Calculated properties

HCl/Cu2O(111) (14.5 molecules nm⁻² adsorbed on the clean surface), 1.24 nm² supercell by r²SCAN+rVV10 (remark: a rebuilt layer, which a real surface needn't reach) -> Bader charge state (average net charge) of newly added Cl attached to 2 Cu -0.62 e, average Cl-Cu distance for added Cl with 2 bonded Cu neighbors 2.260 Å
α-cristobalite SiO2(101) slab bearing 4.9 single silanols (≡Si-OH) per square nanometer of surface, band of the Si-O stretch of OH bonded to Si (mixed with the bend of OH bonded to Si; motion of the slab's own bonds; the higher in wavenumber of 2 such; one mode per cell) at the reacting site after the step O-HfCl2(OH)* + H2O → O-HfCl(OH)2* + HCl (earlier: HfCl4 binds at O-H and loses Cl as HCl, then H2O replaces the grafted group's Cl with OH, releasing HCl), 1.6 nm² surface cell by rev-vdW-DF2 (remark: the product may have lower forms) -> mean internuclear distance r of the bonds taking part in the stretch 1.628 Å
the reaction ScCl3* + Si* → ScCl2* + SiCl* on Sc/Si-terminated ScSi(010) (axes c < a < b) by harmonic transition-state theory on rev-vdW-DF2 (remark: this method missed its lab check on barriers; close to its periodic image, so may depend on the cell's size) -> log10(k_f/s⁻¹) at 200 °C, per site at unit coverages -14.0, log10(k_f/s⁻¹) at 300 °C, per site at unit coverages -9.3, log10(k_f/s⁻¹) at 400 °C, per site at unit coverages -6.0
a free-standing (101) film of 8 cation layers cut from polar orthorhombic (Pca21) ZrO2, polar axis c, at -1.5% biaxial strain, bare by one-shot HSE06 on r²SCAN+rVV10 orbitals and geometries (remark: not checked against measurements) -> ΔE_bulk of the parent crystal at the same strain vs. the strain-free m-phase (P21/c) 78.3 meV per cation
a-In-Zn-O (cation ratio In:Zn = 1:2), O atom (bonded to 2 In and 2 Zn; 3.29 Å from the defect) at an O vacancy (charge 0; the missing O was bonded to 3 Zn; nearest metals Zn at 1.5 Å, Zn at 1.7 Å, Zn at 1.7 Å, Zn at 2.9 Å and Zn at 3.2 Å) by LAK on r²SCAN geometries (remark: such values missed their lab check; a learned potential made the glass) -> ¹⁷O quadrupole coupling constant (C_Q) -2.05 MHz
zinc-blende GaAs in F-43m, Ta on Ga's site, charge +1, spin 1/2, about D2d symmetry, nucleus: Ta with 4 As at 2.50 Å, part of the defect and with the most spin by PBEsol on HSE06 geometries (remark: transition-metal guests' couplings missed their lab check; the orbital term is left out, and may be large; the isotropic part lacks core polarization) -> anisotropic hf constant b(¹⁸¹Ta) (defined by A∥ = a + 2b) -47.4 MHz
interstitial O in amorphous In-Ga-Zn oxide (In:Ga:Zn = 4:2:3), mean over sites by DD-PBE0 + transition-state theory with r²SCAN prefactors (remark: a learned potential made the glass; not checked against measurements; it may sooner change its charge at some sites; a lower hop is often missed) -> log10 of the lowest-barrier jump rate of the surplus oxide ion, s⁻¹, charge state -2, T = 100 °C 4.4, log10 of the lowest-barrier jump rate of the surplus oxide ion, s⁻¹, charge state -2, T = 250 °C 6.8, log10 of the lowest-barrier jump rate of the surplus oxide ion, s⁻¹, charge state -2, T = 400 °C 8.2
beta-Si3N4 in P63/m, Os replacing Si, charge +2, spin 1, about Cs symmetry, nucleus: Si with 4 N at 1.71 to 1.76 Å, 3.02 Å from the atom with the most spin, mean of 2 alike by HSE (remark: the ground state is unsure; the isotropic part lacks core polarization) -> ²⁹Si Fermi contact term -4.28 MHz, anisotropic ²⁹Si hyperfine constant b (A∥ = a + 2b) -1.16 MHz
metal-ferroelectric-metal stack of (001)-oriented P4mm PbTiO3 and Cr(001) electrodes at zero bias, 16 cation planes thick, ending in TiO2 below and PbO above, bcc Cr strained to fit the film, abrupt single-domain model, polarized toward the top interface by r²SCAN+rVV10 (remark: not checked against measurements; carriers spilled into the film in r2SCAN+rVV10, so barriers and fields reflect a pinned band edge, not the interface) -> ratio of the out-of-plane polarization in the middle of the film to that of the bulk 94 %
the reaction H2O* + Cl* → HCl* + OH* on Ni/Si-terminated NiSi(010) (axes b < a < c) by harmonic transition-state theory on optB88-vdW//rev-vdW-DF2 (remark: the same calculation in rev-vdW-DF2 missed its lab check on barriers) -> log10(k_f/s⁻¹) at 200 °C, per site at unit coverages 9.8, log10(k_f/s⁻¹) at 300 °C, per site at unit coverages 10.3, log10(k_f/s⁻¹) at 400 °C, per site at unit coverages 10.7, log10 of the reverse rate constant in s⁻¹ at 300 °C, per site at unit coverages 12.0
amorphous In-Ga-Zn-O (In:Ga:Zn = 3:2:1), O atom (bonded to 1 In, 1 Ga and 1 Zn; 3.78 Å from the defect) at an O vacancy with one H 3.5 Å away (charge -1; as H on metal; the missing O was bonded to 1 Ga and 3 Zn; the metals nearest to the vacant site are Zn at 1.5 Å, Ga at 1.7 Å, Zn at 2.0 Å, In at 3.3 Å and Ga at 3.5 Å) by r²SCAN (remark: not checked against measurements; a learned potential made the glass; metals trap two of the electrons, and in HSE06 such forms are almost never as stable as charge +1; without the cell's charged background, about 0.2 eV higher per unit of positive charge; with the core hole its sign may differ) -> O 1s binding energy shift in the initial-state approximation, relative to the O mean in the pristine film 0.45 eV, O 1s BE shift (initial state only, same atom, defective minus pristine) 0.05 eV
reaction Ir(C2H4)2(acac)* → Ir(CH3C(O)CC(CH3)O)(C2H4)2* + H* on Ir(111) precovered with 5.6 CO per nm², 1.61 nm² cell, acac: acetylacetonate by optB88-vdW//rev-vdW-DF2 (remark: the same calculation in rev-vdW-DF2 missed its lab check on clean surfaces' barriers; the barrier may be too high, as the path starts above the reactants' lowest state) -> activation barrier relative to the adsorbed reactant 1.19 eV, energy of the activated complex relative to the reactant in the gas phase -0.50 eV
IrO2 in P42/mnm, Fe diffusion by exchange with a vacancy, on the Ir sublattice, in a pair with one Ir vacancy by RPBE on r²SCAN geometries (remark: not checked against measurements; a saddle isn't fully relaxed; a lower path may be missing; activation energies built on it missed their lab check) -> migration barrier in all three dimensions 3.81 eV, highest transition-state energy among the impurity hops, referenced to the ground-state impurity–vacancy complex 1.88 eV
Cl diffusion in the Cu bulk by rev-vdW-DF2 (remark: the same calculation in r2SCAN missed its lab check) -> diffusion barrier of the Cl_CuV_Cu pair 1.03 eV
RhSi in Pnma, Os replacing Si by optB86b-vdW on r²SCAN geometries (remark: not checked against measurements) -> Os impurity formation energy, referenced to bulk Os and bulk Si 4.28 eV
WC in P-6m2, Sb replacing C, chemical potentials bounded by the elemental phases or spontaneous vacancy formation, competing compounds not considered by RPBE on r²SCAN geometries (remark: not checked against measurements) -> defect formation energy of dissolved Sb, W-rich chemical potentials, bulk Sb reference 8.24 eV, defect formation energy of dissolved Sb, C-rich chemical potentials, bulk Sb reference 8.65 eV
gas-phase dissociative ionization e⁻ + YH(NMe2)2 → Y(NMe2)2 + H⁺ + 2 e⁻ by CCSD(T)//ωB97X-D3(BJ) (remark: not checked against measurements) -> minimum energy thermochemically required for the reaction at 0 K 16.64 eV
TaSi2 in P6222, Fe diffusion by exchange with a vacancy, on the Ta sublattice, in a pair with one Ta vacancy by optB86b-vdW on r²SCAN geometries -> transition-state iron magnetic moment 0 μB
initially clean a-Al2O3 after O → 2 Cl exchange at 5.4 O sites per nm², 1.11 nm² supercell by r²SCAN+rVV10 (remark: a rebuilt layer, which a real surface needn't reach; one patch of a glass that a learned potential made) -> number of cleaved back bonds in the supercell 8
boron at the coincidence-lattice interface of copper (111) with the nitrogen-terminated (0001) face of WC-type TaN, 0.66 nm² of interface per solute atom, surface cell ratio 4:3, relative rotation 30°, residual TaN strain -0.6% / -0.6% by r²SCAN (remark: not checked against measurements; an idealized interface, with no sites tried inside the TaN) -> segregation energy at the most stable site, relative to an interstitial site in bulk Cu (negative = favorable segregation) -1.67 eV
ZrHfO4 in Pc, Si–W defect pair (Si_{Hf}–W_{Hf}), polar orthorhombic phase, Hf and Zr in alternate (001) planes, charge -1, spin 3/2, about C1 symmetry, nucleus: Zr with 7 O at 2.05 to 2.28 Å, 3.42 Å from the atom with the most spin by PBEsol on HSE06 geometries (remark: not checked against measurements) -> quadrupolar coupling constant of ⁹¹Zr 14.1 MHz
N on O's site near the interface of monoclinic HfO2(001) on amorphous SiO2, 0.5 Å deep, m-HfO2 side of interface 2, 2×Hf + 1×Si coordinated site by HSE (remark: one site in one model; a metastable level; involves a charge at which the stack's own anions bond to each other; this method missed its lab check) -> (+2/0) charge transition level above the VBM of monoclinic HfO2 1.00 eV
a-Ga-Zn-O (cation ratio Ga:Zn = 1:1), Zn atom (neighbours O at 1.91, 2.07, 2.21 and 2.24 Å; H at 1.68 Å; nearest metal Zn at 2.64 Å; 1.68 Å from the defect) at interstitial H (charge -1; as H on metal; nearest metals Zn at 1.7 Å, Zn at 1.7 Å, Ga at 2.6 Å, Ga at 3.0 Å and Zn at 3.4 Å) by LAK on r²SCAN geometries (remark: such values missed their lab check; a learned potential made the glass; the structure isn't a minimum in HSE06; usually not the lowest form at this charge; the sign means little, as η is near 1) -> zinc-67 quadrupolar coupling C_Q -18.0 MHz, EFG asymmetry parameter η 0.96
TaN in P-62m, Ir on Ta's site, the lowest of the inequivalent sites, rich limits set by the pure elements or spontaneous vacancies, ignoring other compounds by RPBE on r²SCAN geometries (remark: not checked against measurements; may not be converged with the cell's size) -> defect formation energy of dissolved Ir, Ta-rich chemical potentials, bulk Ir reference 3.67 eV, defect formation energy of dissolved Ir, N-rich chemical potentials, bulk Ir reference 1.70 eV
α-AlF3(01-12) at its sixfold site, ligand transfer F* + HCl → Cl* + HF, which hands Cl to a top Al atom (originally bonded to 6 F), 1.92 nm² cell by rev-vdW-DF2//r²SCAN+rVV10 (remark: r2SCAN+rVV10 missed its lab check on barriers; a higher saddle may lie on the way; a lower path may exist; a more strongly bound state lies off this path; the barrier may be largely the molecule's release from another site; the saddle may be that of another motion) -> highest overall barrier between any state and a later state, with the desorption step counted 1.29 eV
H-covered Ge(110), reaction GeH3SiH3(g) + H* → GeH3* + SiH4(g) (exchange with a surface group; the molecule's Ge atom gives one of its own H atoms to the leaving group, and takes the surface's) at a surface Ge atom, 1.36 nm² cell by ωB97M-V//r²SCAN+rVV10 (remark: not checked against measurements) -> activation barrier from the adsorbed state 1.55 eV, energy of the transition state above the separated reactants 1.24 eV, reverse barrier from the adsorbed products 1.83 eV, energetic span δE, max(E_j − E_i) with state j after state i, desorption included 1.55 eV
the gas-phase dissociative electron attachment e⁻ + Fe(iPr-amd)2 → Fe(iPr-amd)⁻ + iPr-amd, iPr-amd: N,N'-diisopropylacetamidinato by r²SCAN-D4//ωB97X-D3(BJ) (remark: not checked against measurements) -> minimum energy thermochemically required for the reaction at 0 K 3.59 eV
amorphous In-Ga-Zn oxide (In:Ga:Zn = 1:2:1), Zn atom (bonded to 4 O at 1.89 to 2.11 Å), defect-free, quenched sample 7 by r²SCAN (remark: such values missed their lab check; a learned potential made the glass; the sign means little, as η is near 1) -> zinc-67 quadrupolar coupling C_Q 23.6 MHz, EFG asymmetry parameter η 0.93
4H-SiC, Cd replacing Si, 4H polytype, charge 0, spin 1, on the hexagonal site of Si, about Cs symmetry, nucleus: C with 4 Si at 1.88 to 1.89 Å, 2.89 Å from the atom with the most spin, mean of 2 alike by HSE -> ¹³C hyperfine A-tensor eigenvalue closest to zero 1.28 MHz, intermediate-magnitude principal value of the ¹³C hyperfine tensor 1.37 MHz, largest-magnitude principal component of the carbon-13 HFC tensor 13.8 MHz, core polarisation term of the ¹³C isotropic HFCC -4.66 MHz
Ga2O3 in the amorphous phase, O atom (of a hydroxyl; neighbours Ga at 1.92 Å (which has 3 O), Ga at 1.96 Å (5 O); H at 0.978 Å; 0.98 Å from the defect) at interstitial H (charge -1; as a hydroxyl; nearest metals Ga at 2.5 Å, Ga at 2.5 Å, Ga at 2.8 Å, Ga at 2.9 Å and Ga at 3.1 Å) by r²SCAN ΔSCF (remark: a learned potential made the glass; metals trap two of the electrons; without the cell's charged background, about 0.2 eV higher per unit of positive charge) -> O 1s chemical shift in binding energy, referenced to the average of all O sites in the defect-free film 0.34 eV
fluorinated rutile SnO2(110), with 9.3 F per nm², reaction Sn* + 4 F* + THF(g) → Sn vacancy + SnF4(THF)(g) at a top Sn atom (originally bonded to 5 O and 1 F), 1.29 nm² cell by RPBE//r²SCAN+rVV10 (remark: not checked against measurements; sensitive to the slab's thickness) -> total reaction energy per atom removed 2.14 eV
a-In-Ga-O (cation ratio In:Ga = 3:1), In atom (with a share of the trapped electrons; neighbours O at 2.15, 2.24, 2.29 and 2.29 Å; nearest metal In at 2.88 Å; 2.81 Å from the defect) at interstitial H (charge -1; as a hydroxyl; nearest metals In at 2.5 Å, Ga at 2.7 Å, In at 2.8 Å, In at 2.8 Å and In at 3.1 Å) by LAK ΔSCF on r²SCAN geometries (remark: not checked against measurements; a learned potential made the glass; metals trap two of the electrons, and in HSE06 such forms are almost never as stable as charge +1; without the cell's charged background, about 0.2 eV higher per unit of positive charge) -> In 3d chemical shift in binding energy, referenced to the average of all In sites in the defect-free film -0.43 eV